Simulation summary

Crystal  Case  Method  Remark  Result
4H-SiC  iridium interstitial defect, 4H polytype, charge +2, spin 1/2, about Cs symmetry, nucleus: Si with 4 C at 1.87 to 1.88 Å, 3.76 Å from the atom with the most spin  hybrid DFT (HSE06)  this charge is never the stable one; sensitive to the k-mesh; the isotropic part lacks core polarization  weakest principal silicon-29 hyperfine coupling -20.0 MHz; ²⁹Si A-tensor principal component of second-largest magnitude -20.2 MHz; ²⁹Si A-tensor eigenvalue of greatest magnitude -27.1 MHz
wurtzite GaN  beryllium atom occupying a gallium lattice site neighboring an oxygen atom occupying a nitrogen lattice site, charge 0, atom: Be with 3 N at 1.73 Å, part of the defect  r2SCAN ΔSCF  such values missed their lab check, which had only other elements  Be 1s BE shift referenced to the beryllium-on-gallium defect with charge -1 0.86 eV
dissociation of adsorbed SiBrI3 into adsorbed SiI3 and Br on Mo/Si-terminated tetragonal MoSi2(110)  -  RPBE//rev-vdW-DF2  the barrier may be too low, as DFT didn't follow the whole path  barrier height from the adsorbed reactant to the transition state 0.33 eV; apparent activation energy relative to the gas-phase reactant -1.12 eV
first intermediate in the aqueous cleavage of the Si-Si bond of SiH2-SiH2 in the ring SiH2(SiH2)5 (a cluster model of amorphous silicon) by F⁻  3 further explicit waters, etchant at 1 mol/L, associative path; at this point: adduct  ωB97M-V/SMD//B3LYP-D4  -  Si-Si WBO (bond to leaving group) 0.97; intrinsic atomic orbital partial charge on the central silicon atom 0.48 e; intrinsic atomic orbital (IAO) charge of the departing silicon 0.17 e; Wiberg bond order (WBO) of the new silicon–fluorine bond 0.24
surface step Ni(CH2CHCH2)2(ads) → Ni(CH2CHCH2)(ads) + CH2CHCH2(ads) on Ni/Si-terminated NiSi(111) with a preadsorbed I coverage of 5.2 nm⁻²  lateral cell area: 1.16 nm²  harmonic transition-state theory on optB88-vdW//rev-vdW-DF2  the same calculation in rev-vdW-DF2 missed its lab check on clean surfaces' barriers; the layer rearranges into a higher form than its reference, and a lower one may exist; the saddle has no imaginary mode on a rigid slab; the surface itself rearranges; may be too fast, as any rise to the separated fragments isn't counted  log10 of the forward rate coefficient in s⁻¹ at 200 °C 11.0; log10 of the forward rate coefficient in s⁻¹ at 300 °C 11.4; log10 of the forward rate coefficient in s⁻¹ at 400 °C 11.7
In-Ga-Zn oxide (amorphous, 1:3:6 metal atomic ratio)  H atom (neighbours Zn at 1.64 Å (which has 3 O), Zn at 1.68 Å (3 O); nearest O at 2.86 and 2.88 Å) at an O vacancy holding two H (charge +2; as one H on metal and a hydroxyl; the missing O was bonded to 4 Zn; nearest metals Zn at 1.8 Å, Zn at 2.1 Å, Zn at 2.7 Å, Zn at 2.9 Å and Ga at 3.5 Å)  DFT (r2SCAN)  such values missed their lab check, which had only other elements; a learned potential made the glass  ²H quadrupolar coupling constant (C_Q) 0.065 MHz; asymmetry parameter η of the electric field gradient tensor 0.43
gas-phase proton-transfer reaction TaH2(CH3O)3 + H2 → TaH3(CH3O)2 + CH3OH  -  transition-state theory with Eckart tunneling on r2SCAN-D4//ωB97X-D3(BJ)  the same calculation in ωB97M-V missed its lab check on rates  decadic logarithm of the reaction rate constant in cm³ per molecule per second at 100 °C in the high-pressure limit -28.5; decadic logarithm of the reaction rate constant in cm³ per molecule per second at 200 °C in the high-pressure limit -24.8; decadic logarithm of the reaction rate constant in cm³ per molecule per second at 300 °C in the high-pressure limit -22.6; decadic logarithm of the reaction rate constant in cm³ per molecule per second at 400 °C in the high-pressure limit -21.1
P4mm KNbO3(001) ferroelectric capacitor with LaO-terminated LaNiO3(001) top and bottom electrodes in short circuit  17 cation planes thick, ending in NbO2, cubic perovskite LaNiO3 strained to fit the film, started as one domain, polarity named as it started, planes counted from the interface that the polarization points away from  r2SCAN+rVV10  not checked against measurements; the film split into two opposed domains, so its polarization and field are only means  cation ⟨q_Bader⟩ in cation layer 7 2.84 e; cation ⟨q_Bader⟩ in cation layer 8 0.83 e; cation ⟨q_Bader⟩ in cation layer 9 2.83 e; cation ⟨q_Bader⟩ in cation layer 10 0.83 e; cation ⟨q_Bader⟩ in cation layer 11 2.82 e; cation ⟨q_Bader⟩ in cation layer 12 0.83 e